According to HSE06, the (100) surface of Ca5LaN4 [C2/m] (15.2 Å film) has an electronic DOS in a window of about ±0.2 eV centered on the Fermi energy of 0.232 states/eV per atom.

According to HSEsol, the ZrTi2Mn (110) surface [P4/mmm] (4.2 Å thick film) has an electronic DOS in a window of about ±0.2 eV centered on the Fermi energy of 0.764 states/eV per atom.

According to PBEsol, the Hf4MoPd (101) surface [P4/mmm] (9.4 Å thick film) has an electronic DOS in a window of about ±0.2 eV centered on the Fermi energy of 1.240 states/eV per atom.

At the HSE06 level, the (010) surface of Hf3WC4 [C2/m] (4.8 Å film) shows an electronic DOS in a window of about ±0.2 eV centered on the Fermi energy of 0.235 states/eV per atom.